tetragonal Ba4MnFeNbSbO12 [P4_2mc] by r²SCAN → bulk modulus B 143 GPa
triclinic Sb4As2Te3 [P-1] by r2SCAN+rVV10 → formation enthalpy -0.07 eV atom⁻¹
rhombohedral nickel arsenate (Ni3(AsO4)2) [R-3m] by r2SCAN+U → largest atomic magnetic moment 1.71 μB, μ_0M_s 0.00 T, energy of the lowest non-ferromagnetic order relative to the ferromagnetic state -7 meV per magnetic atom
hexagonal NaBaAs [P6_3/mmc], (10-12) surface plane by r²SCAN (remark: perhaps lowered by a distortion) → surface energy 0.54 J m-2
ScInSe3 [R3m] by r2SCAN+rVV10 → volume per atom 26.4 Å^3/atom
BeAl2Ge2As4 [Pc] by r2SCAN+rVV10 → density 4.39 g/cc, decomposition energy (negative if stable) 24 meV/atom, cohesive energy Ec 3.88 eV atom⁻¹
orthorhombic GeTc2O6 [Pbcn] by HSE → formation enthalpy -1.58 eV atom⁻¹
rhombohedral zinc telluride (ZnTe) [R3m], light: 520, lifetime: 1, gap: HSE06, bands: semilocal by HSE06, with r2SCAN's spin-orbit correction → calculated bandgap of the PV cell absorber 2.17 eV; vs observed: ZnTe (cubic, F-43m): band gap 2.25 eV (300 K)
Fe9Si3O16 [R3m] by HSE → calculated bandgap 0.99 eV
tetragonal ScMn2Ga2 [I4/mmm] by r²SCAN → density 5.74 g/cc, decomposition energy (negative if stable) 40 meV/atom, cohesive energy Ec 3.60 eV atom⁻¹, total DOS at the Fermi energy 0.53 per eV per atom
triclinic Ti2Au5As2 [P-1] by r2SCAN+rVV10 → magnetic moment 0.00 μ_B/atom
orthorhombic Mg2NbN3 [Cmme] by r²SCAN → shear modulus G 78 GPa, elastic modulus (E) 201 GPa
layered perovskite distrontium ruthenate by r²SCAN (remark: the magnetic order is undecided) → largest atomic magnetic moment 1.09 μB, μ_0M_s 0.24 T, magnitude of the spin polarisation P at the Fermi energy 99 %, energy of the lowest non-ferromagnetic order relative to the ferromagnetic state 2 meV per magnetic atom
trigonal Li2CdGe [P-3m1] by r²SCAN → formation enthalpy -0.33 eV atom⁻¹
MnFeGa2Rh4O12 [Pmm2] by r2SCAN+U → volume per atom 10.6 Å^3/atom
tetragonal Cs3PdO2 [P4_2/mnm], gap: HSE06, wavelength: 589, thickness: 500 by an independent-particle absorption spectrum (r2SCAN, shifted to HSE06's gap) → calculated absorption onset relative to the band gap 1.78 eV, real part of the complex refractive index at 589 nm 2.06, 589 nm birefringence 0.152
Fe4SiAs3 [P63/mmc], (10-10) surface by r²SCAN → surface energy 0.78 J m-2
rhombohedral Ba2(VO)3(PF6)F12 [R32], start: r²SCAN by G₀W₀@r2SCAN → G0W0-corrected r2SCAN minimum direct band gap 8.78 eV, smallest vertical gap minus band gap by single-shot GW on r2SCAN orbitals 0.00 eV
B8 magnesium telluride, (11-24) surface plane by r2SCAN+rVV10 → ionization potential 5.28 eV
orthorhombic AlTiTaO6 [Pnc2] by r²SCAN → calculated bandgap 2.79 eV
rhombohedral Pr2IrPt3 [R-3m] by isotropic Eliashberg theory in r2SCAN → isotropic Eliashberg Tc (r2SCAN) 2.7 K
half-Heusler ScPdBi, (100) surface plane by r²SCAN → E_vac − EF 3.65 eV
tetragonal MoFe3Al6Si2 [P4/mmm] by r²SCAN → volume per atom 13.0 Å^3/atom
tetragonal Cs2InBi [I4_1cd] by HSE → calculated bandgap 0.84 eV